[r2SCAN+rVV10] Ga1 Sb1 Sn1 in P-3m1, #164: volumetric mass density = 5.57 g/cm³, E_hull (compound itself excluded from the hull) = 70 meV/atom, atomisation energy per atom = 3.17 eV per atom, DOS at the Fermi level = 0.00 per eV per atom
[DFT-r2SCAN] PaMnSi2 in Cmcm: volumetric mass density = 8.35 g/cm³, E_hull (compound itself excluded from the hull) = 10 meV/atom, atomisation energy per atom = 5.24 eV per atom, DOS at the Fermi level = 0.84 per eV per atom
[DFT-PBEsol] B1 Mo1 Nb1 in Cmcm, #63: volumetric mass density = 8.76 g/cm³, E_hull (compound itself excluded from the hull) = 41 meV/atom, DOS at the Fermi level = 0.39 per eV per atom
[r2SCAN+rVV10] Ag32 Ru1 Se32 Sn7 in Cm, #8: volumetric mass density = 6.63 g/cm³, E_hull (compound itself excluded from the hull) = 57 meV/atom, atomisation energy per atom = 3.22 eV per atom
[DFT-r2SCAN] Al2 Fe3 Y1 in Cmmm, #65: volumetric mass density = 5.37 g/cm³, E_hull (compound itself excluded from the hull) = 51 meV/atom, atomisation energy per atom = 4.46 eV per atom, DOS at the Fermi level = 0.53 per eV per atom
[DFT-r2SCAN] In1 Pd3 Sr2 in R-3m, #166: volumetric mass density = 7.69 g/cm³, E_hull (compound itself excluded from the hull) = 20 meV/atom, atomisation energy per atom = 3.73 eV per atom, DOS at the Fermi level = 0.43 per eV per atom
[r2SCAN+rVV10] S5 Sb1 Y7 in Cmcm, #63: volumetric mass density = 5.07 g/cm³, E_hull (compound itself excluded from the hull) = 5 meV/atom, atomisation energy per atom = 5.74 eV per atom, DOS at the Fermi level = 0.56 per eV per atom
[DFT-r2SCAN] pyrite-type platinum diarsenide: volumetric mass density = 10.56 g/cm³, E_hull (compound itself excluded from the hull) = -328 meV/atom, atomisation energy per atom = 4.40 eV per atom; vs experimental value: density 10.778 g/cm³ (pyrite, 298 K, X-ray diffraction)
[r2SCAN+rVV10] Ti5Ga3 in P63/mcm: volumetric mass density = 5.71 g/cm³, E_hull (compound itself excluded from the hull) = 27 meV/atom, atomisation energy per atom = 4.70 eV per atom, DOS at the Fermi level = 0.48 per eV per atom
[r2SCAN+rVV10] α-MnS in Fm-3m: volumetric mass density = 4.24 g/cm³, E_hull (compound itself excluded from the hull) = 13 meV/atom, atomisation energy per atom = 4.36 eV per atom; vs experimental value: density 4 g/cm³ (α, cubic, 298 K), cohesive energy 185 kcal/mol, or 4.01 eV per atom (six-coordinate structure)
[DFT-r2SCAN] Al4 Au4 La3 in Immm, #71: volumetric mass density = 9.09 g/cm³, E_hull (compound itself excluded from the hull) = 26 meV/atom, atomisation energy per atom = 4.42 eV per atom, DOS at the Fermi level = 0.66 per eV per atom
[DFT-r2SCAN] Al4 Dy2 Rh1 Si2 in I4/mmm, #139: volumetric mass density = 5.89 g/cm³, E_hull (compound itself excluded from the hull) = -26 meV/atom, DOS at the Fermi level = 0.27 per eV per atom
[r2SCAN+rVV10] As2 Rb2 Se6 Sn1 in P-3, #147: volumetric mass density = 4.56 g/cm³, E_hull (compound itself excluded from the hull) = -15 meV/atom, atomisation energy per atom = 3.15 eV per atom
[DFT-r2SCAN] Sc2Mn2C3 in C2/m: volumetric mass density = 4.76 g/cm³, E_hull (compound itself excluded from the hull) = 41 meV/atom, atomisation energy per atom = 5.73 eV per atom, DOS at the Fermi level = 0.34 per eV per atom
[DFT-r2SCAN] Al5 Co1 in I4/mcm, #140: volumetric mass density = 3.51 g/cm³, E_hull (compound itself excluded from the hull) = 30 meV/atom, atomisation energy per atom = 4.01 eV per atom, DOS at the Fermi level = 0.25 per eV per atom
[DFT-r2SCAN] ZB indium(III) phosphide: volumetric mass density = 4.70 g/cm³, atomisation energy per atom = 3.27 eV per atom; vs experimental value: density 4.8 g/cm³ (zincblende), cohesive energy 158.6 kcal/mol
[r2SCAN+rVV10] Pt1 Te5 in P-3m1, #164: volumetric mass density = 8.07 g/cm³, E_hull (compound itself excluded from the hull) = 58 meV/atom, atomisation energy per atom = 3.26 eV per atom, DOS at the Fermi level = 0.23 per eV per atom
[r2SCAN+rVV10] A15 Nb₃Ir: volumetric mass density = 11.55 g/cm³, E_hull (compound itself excluded from the hull) = -112 meV/atom, atomisation energy per atom = 7.46 eV per atom, DOS at the Fermi level = 0.55 per eV per atom; vs experimental value: density 11.52 g/cm³
[r2SCAN+U+rVV10] I8 Mn7 O18 Sb10 in P-1, #2: volumetric mass density = 5.24 g/cm³, E_hull (compound itself excluded from the hull) = 1 meV/atom
[DFT-PBEsol] Pb2 Pt1 in I4/mcm, #140: volumetric mass density = 14.54 g/cm³, E_hull (compound itself excluded from the hull) = 21 meV/atom, DOS at the Fermi level = 0.49 per eV per atom
[DFT (LDA)] Au1 Hf2 Pd2 in Cmcm, #63: volumetric mass density = 14.92 g/cm³, E_hull (compound itself excluded from the hull) = 35 meV/atom, DOS at the Fermi level = 0.53 per eV per atom
[DFT-r2SCAN] Ba4SrO5 in I4/m: volumetric mass density = 5.81 g/cm³, E_hull (compound itself excluded from the hull) = 15 meV/atom, atomisation energy per atom = 5.19 eV per atom
[DFT-r2SCAN] Ag1 S1 Te1 Y1 in P2₁, #4: volumetric mass density = 5.75 g/cm³, E_hull (compound itself excluded from the hull) = 93 meV/atom, atomisation energy per atom = 4.35 eV per atom
[DFT-r2SCAN] Al16 Ba1 Hf15 Ti16 in P-3m1, #164, ISPIN = 1: volumetric mass density = 7.55 g/cm³, atomisation energy per atom = 5.05 eV per atom, DOS at the Fermi level = 0.914 per eV per atom
[DFT-r2SCAN] Al1 Fe1 Ti1 in Amm2, #38: volumetric mass density = 5.05 g/cm³, E_hull (compound itself excluded from the hull) = 25 meV/atom, atomisation energy per atom = 4.65 eV per atom, DOS at the Fermi level = 0.62 per eV per atom
[DFT-r2SCAN] Fe10 Lu1 Si2 in Immm, #71: volumetric mass density = 7.93 g/cm³, E_hull (compound itself excluded from the hull) = 23 meV/atom, atomisation energy per atom = 4.83 eV per atom, DOS at the Fermi level = 0.56 per eV per atom
[r2SCAN+rVV10] Sb17S27 in P1: volumetric mass density = 4.48 g/cm³, E_hull (compound itself excluded from the hull) = 71 meV/atom, atomisation energy per atom = 3.20 eV per atom, DOS at the Fermi level = 0.22 per eV per atom
[DFT-r2SCAN] Y3Fe2Si3 in Cmcm: volumetric mass density = 5.09 g/cm³, E_hull (compound itself excluded from the hull) = 39 meV/atom, atomisation energy per atom = 5.10 eV per atom, DOS at the Fermi level = 0.38 per eV per atom
[DFT-r2SCAN] Ge3 La7 in P6₃mc, #186: volumetric mass density = 6.14 g/cm³, E_hull (compound itself excluded from the hull) = -14 meV/atom, atomisation energy per atom = 4.61 eV per atom, DOS at the Fermi level = 0.45 per eV per atom
[DFT (LDA)] Al1 C2 Nb3 in P6₃/mmc, #194: volumetric mass density = 7.03 g/cm³, E_hull (compound itself excluded from the hull) = -11 meV/atom, DOS at the Fermi level = 0.28 per eV per atom
[DFT-r2SCAN] SiSe in Cmc21: volumetric mass density = 3.48 g/cm³, E_hull (compound itself excluded from the hull) = 51 meV/atom, atomisation energy per atom = 3.94 eV per atom
[r2SCAN+rVV10] As1 Ca3 N1 in Pnma, #62: volumetric mass density = 3.29 g/cm³, E_hull (compound itself excluded from the hull) = -139 meV/atom, atomisation energy per atom = 4.23 eV per atom